DFT results

harmonic transition-state theory on RPBE//rev-vdW-DF2 gives AlHCl* → AlCl* + H* on Ir(111) (remark: a bond is so stretched that an adsorbate may be little more than its pieces) a log10 of the forward rate constant in s⁻¹ at 200 °C of 11.8, a log10 of the forward rate constant in s⁻¹ at 300 °C of 12.1 and a log10 of the forward rate constant in s⁻¹ at 400 °C of 12.3.

r2SCAN meta-GGA gives oxygen atom at a regular site near the amorphous Al₂O₃/amorphous InGaZn₄O₇ interface (0.2 Å into the amorphous Al2O3 from interface 1, total charge +1, reaction: O-H → H on another O, sought towards the channel's middle) (remark: one path at one site in one model; not checked against measurements) a backward barrier of 1.24 eV.

r2SCAN+rVV10 gives the perovskite polymorph of KTaO₃ ((001) film at +2% biaxial strain, space group Amm2) (remark: not checked against measurements) a normalised weight w_O at the valence band edge of 1, a normalized projection of the CBM onto Ta atoms of 0.91 and a normalized projection of the CBM onto O atoms of 0.07.

rev-vdW-DF2 on r2SCAN+rVV10 geometries gives one H2 molecule in Si₃₀B₈O₇₂ glass (a borosilicate with cation ratio B:Si = 4:15) (bottleneck geometry for a single cell: centre to nearest atom of the empty glass 2.05 Å, ring composition 6 Si, 2 B and 8 O, shortest guest–glass separation H···O 2.11 Å) (remark: not checked against measurements; the glass is a bond-switching model) a bottleneck energy of the easiest permeation path through the glass, relative to the permeant in vacuum of 0.45 eV and a migration energy E_m (deepest site to the peak of the lowest-barrier path across the glass) of 0.60 eV.

ωB97M-V//ωB97X-D3(BJ) gives the gas-phase dissociation BCl(OEt)⁻ (in loosely held pieces) → BCl⁻ + OEt (remark: not checked against measurements; a structure keeps a stray imaginary mode) an E_diss at 0 K of 5.39 eV.

detailed balance with unit sticking on RPBE//rev-vdW-DF2 gives BH₂Cl/Ru(0001) (remark: the same calculation in rev-vdW-DF2 missed its lab check on binding energies) a log10(k_des/s⁻¹) at 200 °C of -1.6, a log10(k_des/s⁻¹) at 300 °C of 1.7 and a log10(k_des/s⁻¹) at 400 °C of 4.0.

r2SCAN-D4//ωB97X-D3(BJ) gives gaseous Mo(CO) (name: carbonylmolybdenum) a vertical ionization energy of 6.89 eV and an adiabatic ionisation energy of 6.64 eV.

r2SCAN meta-GGA gives the fcc Cu(111) / C11b MoSi2(110) junction (listed from the bottom up, matched at 3:1 surface cells, strained by up to 1.7%, close-packed rows parallel) (remark: an idealized interface) an interplanar distance across the Cu/MoSi₂ interface (Cu lower, MoSi₂ upper) of 2.14 Å, a minimum Cu-Si interatomic distance, lower Cu to upper MoSi₂ of 2.55 Å and a minimum Cu-Mo interatomic distance, lower Cu to upper MoSi₂ of 2.69 Å.

RPBE//r2SCAN+rVV10 gives initially bare amorphous Al2O3, after replacing 7.2 O per nm² by 2 F each (1.11 nm² cell) (remark: a rebuilt layer, which a real surface needn't reach; one patch of a glass that a learned potential made; the slab may be too thin) a change in the vacuum level from the unmodified surface, with potentials aligned deep in the slab of 1.05 eV.

r2SCAN meta-GGA predicts that Ta in an interstitial position in ferroelectric LiNbO₃ in R3c (remark: the spin is unsure; a lower state may be missing; the guest may have taken a host atom's site) has a number of unpaired electrons in the +5 charge state of 0.0.

scalar-relativistic PBE0 predicts that the isolated neutral Ne–Ge diatomic system (lowest electronic state found, head-on collision, vs. center-of-mass energy) (remark: not checked against measurements) has a minimum approach distance at an energy of 1 eV of 1.911 Å, a minimum approach distance at an energy of 3 eV of 1.629 Å, a minimum approach distance at an energy of 10 eV of 1.337 Å, a minimum approach distance at an energy of 30 eV of 1.100 Å, a minimum approach distance at an energy of 100 eV of 0.862 Å and a minimum approach distance at an energy of 300 eV of 0.644 Å.

LAK on r2SCAN geometries predicts that an In atom (bonded to 5 O; to 7 O without the defect; 3.91 Å from the defect) at an O vacancy holding two H (charge +2; as one H on metal and a hydroxyl; the missing O was bonded to 1 In and 2 Ga; nearest metals In at 1.8 Å, Ga at 1.8 Å, Ga at 2.7 Å, Ga at 2.9 Å and Ga at 3.5 Å) in amorphous In-Ga-O with In:Ga = 3:1 (remark: such values missed their lab check, which had only other elements; a learned potential made the glass) has a QCC C_Q for In-115 of -219 MHz.

PBEsol ΔSCF on r2SCAN+rVV10 geometries predicts that a C atom (bonded to 3 H and Si; one of 3 alike) of intact adsorbed SiMe3Cl on bare Si(100) slab with p(2×2) dimer buckling (surface coverage 0.85 nm⁻²) (remark: not checked against measurements; at best metastable, as a reacted form is lower) has a shift of the carbon 1s binding energy from that of carbon bonded to 3 H and one Si in trimethylsilyl chloride vapour of -0.36 eV.

transition-state theory with Eckart tunneling on PBE0-D3(BJ)//ωB97X-D3(BJ) predicts that GeH₄ + CH₃ → GeH₃ + CH₄ (abstraction, gas phase) has a common logarithm of the high-pressure limiting rate coefficient in cm³ molecule⁻¹ s⁻¹ at 100 °C of -12.5, a common logarithm of the high-pressure limiting rate coefficient in cm³ molecule⁻¹ s⁻¹ at 200 °C of -12.1, a common logarithm of the high-pressure limiting rate coefficient in cm³ molecule⁻¹ s⁻¹ at 300 °C of -11.9 and a common logarithm of the high-pressure limiting rate coefficient in cm³ molecule⁻¹ s⁻¹ at 400 °C of -11.7.

ωB97X-D3(BJ) predicts that gaseous CBrI3⁻ (doublet, anion of: bromotriiodomethane) has a largest iodine–carbon–iodine bond angle of 110 degrees.

r2SCAN + Kubo-Greenwood on PBEsol geometries predicts that W₅Si₃ (amorphous) (static configuration from a melt quench) (remark: this method missed its lab check on glasses; a learned potential made the glass) has a residual resistivity ρ_0 of 172 μΩ-cm.

DFT (PBEsol) gives substitutional Si on the Al sublattice at the Σ3 (112)/[11̄0] STGB in L1_2 Al₃Sc (area per solute atom of 1.64 nm²) (remark: not checked against measurements; the cut leaves faces that lie above the crystal's plain ones) a Rice-Wang ΔW_sep per solute, no solute migration to a better surface site after cleavage (< 0 embrittling) of -0.10 eV.

r2SCAN meta-GGA gives an O atom (bonded to 3 In and 1 Zn; 3.83 Å from the defect) at interstitial H (charge +1; as a hydroxyl; nearest metals Zn at 2.4 Å, In at 2.7 Å, In at 2.9 Å, In at 2.9 Å and In at 2.9 Å) in amorphous oxide with a metal composition of In:Ga:Zn = 5:1:3 (remark: such values missed their lab check; a learned potential made the glass; includes a lasting rearrangement of the glass) a C_Q(¹⁷O) of 2.83 MHz and an asymmetry parameter of the nuclear quadrupole interaction of 0.18.

DFT (PBEsol) predicts that wurtzite-structure AlN containing 8.33 at.% magnesium and 8.33 at.% silicon relative to total cations ((0001) thin film under -3% biaxial strain, one quasirandom Al₄₀Mg₄Si₄N₄₈ supercell) (remark: not checked against measurements) has an a of 3.025 Å and a lattice constant c of 5.081 Å.

optB88-vdW//r2SCAN+rVV10 gives the reaction [C4H10N]* + MoCl5 → Cl* + [C4H10N]MoCl4 at a full inhibitor layer of butylamine (bound by BuNH2 → C4H10N* + ½ H2; 5.6 per nm²) on bare TiN(100) slab (cell footprint 1.78 nm²) (remark: not checked against measurements; from a constrained structure, not a true saddle; the top may be a constrained point on the way into the layer) a transition-state energy relative to the separated reactants of -0.62 eV.

r2SCAN meta-GGA predicts that an O atom (neighbours Ga at 1.84 Å (which has 4 O), In at 2.08 Å (5 O), In at 2.14 Å (5 O), Zn at 2.32 Å (5 O); 2.85 Å from the defect) at an O vacancy holding two H (charge 0; as two H on metals; the missing O was bonded to 2 In, 1 Ga and 1 Zn; nearest metals Ga at 2.0 Å, In at 2.4 Å, Zn at 2.4 Å, In at 2.5 Å and In at 3.2 Å) in amorphous In-Ga-Zn oxide (In:Ga:Zn = 4:1:1) (remark: such values missed their lab check; a learned potential made the glass) has a C_Q(¹⁷O) of -3.53 MHz and an asymmetry parameter of the nuclear quadrupole interaction of 0.56.

rev-vdW-DF2 predicts that isolated Ta atom on defective free-standing ML 1H-TaS₂ (one V_S, upper S sublayer) (at the top of the penetration barrier) has a deformation energy of the sheet of 4.81 eV.

ωB97X-D3(BJ) gives gaseous MoH(O)(SiH3O)(acac)2 (acac: acetylacetonate) a total dipole moment of 5.91 D.

HSE06 hybrid DFT gives V_O with 2 added F near the a-HfO₂/a-InGa₃Zn₂O₈ interface (a-HfO₂ side of interface 2, d = 0.1 Å) (remark: one site in one model) an integrated spin density in charge state 0 of 0.00 μB.